Computed values

Task: estimate the hybrid DFT (HSE06) result for PtRhWV (Pmmm).
Answer: atomic volume 14.1 Å³ per atom

Q: What does PBEsol+D3 give for MgSrO2 (P4/nmm) (at the lattice parameters of BaMgO2)?
A: The calculated minimum direct band gap is 2.701 eV.